Simulation summary

According to r2SCAN, LuCuO3 in Pnma has a b-axis hole mass mh,b of 2.6 m0, a m*h,∥c of 3.6 m0 and a hole effective mass along the a axis of 5.2 m0.
At the r2SCAN level, Mg2Pd2Au in #36 shows an orbital-resolved DOS at EF for Pd 4d (eV⁻¹ per Pd atom) of 0.15 and an orbital-resolved DOS at EF for Au 5d (eV⁻¹ per Au atom) of 0.043.
According to r2SCAN, Zr4N in #64 has an incompressibility of 118 GPa.
At the r2SCAN level, ordered Hf1.5Ti0.5Rh in #99 shows a real relative permittivity (n² − k²) at 633 nm of 4.4 and an ε2 at 633 nm of 27.
At the r2SCAN level, Ca3HfTa3N8 in #166 shows a reflectance at 450 nm of 34 %, a reflectance at 550 nm of 24 %, a reflectance at 633 nm of 19 % and a reflectance at 650 nm of 18 %.
At the r²SCAN shifted to the HSE06 gap level, LiTaOsSi in #216 shows a long-wavelength refractive index of 4.15, a high-frequency dielectric constant of 17.2, a refractive index at 589 nm of 5.29, an optical absorption edge at 1 μm⁻¹ (direct transitions only) of 2.32 eV, a computed absorption onset energy minus bandgap of 1.27 eV and an optical absorption edge at 10 μm⁻¹ (direct transitions only) of 2.33 eV.
At the r2SCAN level, Au2GaSn8 in #12 shows a density of states at the Fermi level with spin-orbit coupling of 0.39 per eV per atom.
At the r2SCAN level, TlCoCrSe3 in #11 shows an electron mass parallel to the b-axis of 1.2 m0, a me* along a of 2.7 m0 and an out-of-plane (⊥ ab) electron effective mass m* of 12 m0.
At the r2SCAN level, Cu5Au in #38 shows a ρλ product along the least favorable axis of 9.21 ×10⁻¹⁶ Ω m².
According to r²SCAN+rVV10, Na2ZrTe2Se in #12 has a shortest Zr–Se distance of 2.70 Å, a shortest Zr–Te distance of 2.91 Å and a shortest Na–Se distance of 3.01 Å.
According to r2SCAN, La6Ru2N in P21/c has an electric field gradient Vzz at Ru of 12.4 ×10²¹ V/m², an electric field gradient asymmetry η at the ruthenium nucleus of 0.48, an abs(CQ) for Ru of 138 MHz, a Ru NQR frequency ν_NQR (highest line) of 39.8 MHz, an electric field gradient Vzz at N of -0.67 ×10²¹ V/m² and an electric field gradient asymmetry η at the nitrogen nucleus of 0.72.
At the r²SCAN+rVV10 level, TlLaSiS4 in #4 shows an effective mass of electrons of 1.00 m0.
According to r2SCAN, YIrO4 in #14 has a conduction-band effective mass at 2° from the c axis of 1.1 m0, an electron mass parallel to the b-axis of 5.4 m0 and a conduction-band effective mass 2° off the bc-plane normal of 23 m0.
At the r2SCAN level, TaFeP2 in #62 shows a net magnetization of 0.40 T and a Fermi-level spin polarization of -38 %.
According to r²SCAN+rVV10, K2Bi2US6 in #12 has a shortest U–S distance of 2.70 Å, a shortest Bi–S distance of 2.80 Å and a shortest K–S distance of 3.19 Å.
According to r2SCAN, Sr6Zn2In in #71 has an average volume per atom of 38.7 Å³/atom.